First-principles data

According to HSE06 hybrid DFT, ordered AlSb0.75As0.25 (P-43m) has a computed E_g of 1.42 eV.